DFT results

Compound  Space group  System  Theory  Remark  Result
InGa3Te2Se2  P3m1  Ge substituting for Ga (next to 1 Ga and 3 Se), 1 in 12  PBE+D3(BJ)  doubtful: the moment doesn't fit the electron count, so bands are partly filled on this k-mesh  net spin moment of the cell 0.742 μB; largest spin moment on one atom 0.080 μB
GST-124  R3m  -  LDA  -  volume 29.4 Å³/atom
(110) rock-salt magnesium selenide surface  -  7.8 Å thick film  PBEsol+D3  -  ionization potential 5.03 eV
(112̄0) WC-type niobium(III) nitride surface  -  5.9 Å thick film  LDA  doubtful: it includes the strain energy of another functional's geometry  surface energy 3.28 J/m2